r²SCAN gives Ti2SbP (space group P63/mmc) a ρa(300 K) of 34 μΩ cm and a ρc(300 K) of 27 μΩ cm.

HSE06+SOC predicts that PdSnSe4 (space group C2/m) has an intrinsic thermopower along the most conductive direction at room temperature of 228 uV/K, an intrinsic thermopower along the most conductive direction at 600 K of 139 uV/K, an intrinsic thermopower along the most conductive direction at 900 K of 112 uV/K, an intrinsic S at room temperature along the principal axis with the second-largest σ of -302 uV/K, an intrinsic S at T = 600 K along the principal axis with the second-largest σ of -190 uV/K and an intrinsic S at T = 900 K along the principal axis with the second-largest σ of -124 uV/K.

r²SCAN predicts that AlPO4 (space group P21) (remark: signs depend on the cell's orientation) has a piezoelectric matrix element d14 (strain-charge form) of -5.2 pC/N, a piezoelectric matrix element d16 (strain-charge form) of -1.3 pC/N, a piezoelectric matrix element d21 (strain-charge form) of -2.4 pC/N, a piezoelectric matrix element d22 (strain-charge form) of 2.4 pC/N, a piezoelectric matrix element d23 (strain-charge form) of -1.0 pC/N and a piezoelectric matrix element d25 (strain-charge form) of 1.4 pC/N.

r2SCAN+rVV10 gives hexagonal lanthanum trichloride an atomic volume of 26.3 Å^3/atom.